DFT results

Crystal & Space group & System & Functional & Remark & Result \\
\hline
Cl-covered Si(001)-2×1, with one C atom just under the site & - & reaction SiCl2(g) + Cl* → SiCl3* (insertion in a surface bond) at a surface Si atom, 2.36 nm² cell & r2SCAN+rVV10 & not checked against measurements & adsorption energy before reaction (negative if bound) -0.31 eV; ΔE_rxn from the separated reactants to the product -1.38 eV \\
H-covered Si(001)-2×1 & - & reaction SiHCl(g) + H* → SiH2Cl* (insertion in a surface bond) at a surface Ge atom next to Ge, 2.36 nm² cell & transition-state theory on HSE06-D3(BJ)//r2SCAN+rVV10 & not checked against measurements; a lower path may exist & log10(k/s⁻¹) from the adsorbed state at 400 °C 11.5; log10(k/s⁻¹) from the adsorbed state at 600 °C 12.0; log10(k/s⁻¹) from the adsorbed state at 800 °C 12.3; log10(k/s⁻¹) from the adsorbed state at 1000 °C 12.4 \\
Bi2Te3-type In2Te3 & R-3m & r2SCAN structure & r2SCAN + Boltzmann transport with a constant mean free path & not checked against measurements; without dispersion, so weakly bound layers or chains may lie too far apart & transverse ordinary magnetoresistance Δρ/ρ_0 (three-axis mean, B × mean free path = 100 T·nm) 1.3 %; transverse ordinary magnetoresistance Δρ/ρ_0 (three-axis mean, B × mean free path = 1000 T·nm) 73 %; orbital Δρ_∥/ρ_0 averaged over three axes at Bℓ = 100 T·nm 0.41 %; orbital Δρ_∥/ρ_0 averaged over three axes at Bℓ = 1000 T·nm 13 % \\
α-cristobalite SiO2(101) with 4.9 OCH3 per nm² & - & reaction aniline → C6H6N(CH3)* + H* (in which the surface's O-C bond parts, with what it took from the surface in brackets), 1.63 nm² cell & r2SCAN+rVV10 & a product has no bond to the surface, and might desorb & H-O distance of the bond formed in the reaction, in the product geometry 0.98 Å; N-C distance of the bond formed in the reaction, in the product geometry 1.46 Å \\
gas-phase abstraction Ru(dmpd)2 + H → Ru(CH3C(CH2)CHC(CH2)CH2)(dmpd) + H2 & - & dmpd: 2,4-dimethylpentadienyl & transition-state theory with Eckart tunneling on ωB97M-V//ωB97X-D3(BJ) & not checked against measurements & log10 of the ratio of reaction rate to collision rate at 100 °C in the high-pressure limit -6.7; log10 of the ratio of reaction rate to collision rate at 200 °C in the high-pressure limit -5.8; log10 of the ratio of reaction rate to collision rate at 300 °C in the high-pressure limit -5.2; log10 of the ratio of reaction rate to collision rate at 400 °C in the high-pressure limit -4.7 \\
Si-I & - & complex of a substitutional B atom and Cr in an interstitial position, charge +1, spin 2, about Cs symmetry, nucleus: Si with 4 Si at 2.35 to 2.45 Å and 1 Cr at 2.50 Å, 2.5 Å from the atom with the most spin & DD-PBE0 on HSE06 geometries & the isotropic part lacks core polarization & isotropic hyperfine constant a(²⁹Si) 6.22 MHz; A_dip(²⁹Si) (A∥ = A_iso + 2A_dip) 1.16 MHz \\
gaseous AsH2(NHtBu) & - & name: (tert-butylamino)arsine & ωB97M-V//ωB97X-D3(BJ) & - & N 2p contribution to the orbital from which the electron is removed in vertical ionisation 71 %; C 2p contribution to the orbital from which the electron is removed in vertical ionisation 11 %; H 1s contribution to the orbital from which the electron is removed in vertical ionisation 10 %; rms radius of the hole orbital for vertical ionization 1.6 Å \\
unmodified copper (111) & - & ordered monolayer of the alkyne C8H6 (R-C≡CH → RCC* + ½ H2, R = phenyl) & BEEF-vdW on rev-vdW-DF2 geometries & not checked against measurements; a small difference, which magnifies errors & reaction energy ΔE_r per molecule inserted into the monolayer (from 3.64 to 4.55 molecules/nm², negative if downhill) -0.4 eV; reaction energy ΔE_r per molecule inserted into the monolayer (from 4.55 to 5.21 molecules/nm², negative if downhill) 0.9 eV \\
the gas-phase reaction Al(CH3CH(CH3)O)(CH3)2 + cyclo[OSiH2OSiH2OSiH2OSiH2] → Al(OSiH2OSiH2OSiH2OSiH2OCH(CH3)2)(CH3)2 & - & second reactant: a molecular model of a siloxane ring of four Si; surface modeled: silica & PW6B95-D3(BJ)//ωB97X-D3(BJ) & not checked against measurements; the new group bends back onto the metal, which a surface may not allow; the bond is only partly broken in the product & ΔH of reaction at 298 K -113.0 kJ/mol \\
Mo(110)/monoclinic HfO2(010)/Mo(110) with an excess of 5.6 O atoms nm⁻² & - & Mo atom (bonded to 14 Mo at 2.67 to 3.20 Å; 4.4 Å into the electrode from the electrode's outer plane) in a stack & LAK ΔSCF on r2SCAN geometries & atoms' shifts narrowly missed their lab check; one small model of the interface & Mo 3d5/2 core-electron binding energy (CEBE) from the Fermi level, with one-line calibration to experiment 228.18 eV; shift in Mo 3d binding energy from its average over the electrode's interior molybdenum atoms -0.01 eV \\
interstitial H in amorphous InGaZnO4 of low density (5.24 g/cm³) & - & charge -1, with H bonded to Zn at 1.83 Å, In at 1.90 Å, and 2.44 Å from the nearest O & DFT (r2SCAN) & a learned potential made the glass; this method's wavenumbers just missed their lab check & highest H vibrational frequency in the harmonic approximation 1279 1/cm; net Bader charge of H -0.47 e \\
F_i in a supercell of m-HfO2(010) between Pt(111) electrode slabs & - & 1.9 Å from the electrode's outer plane at interface 1, 9.4×10¹³ per cm² & LAK & one site in one model; run without spin & number of electrons the electrode gains from the defect, from Bader analysis -0.59; net Bader charge of the F atom -0.79 e \\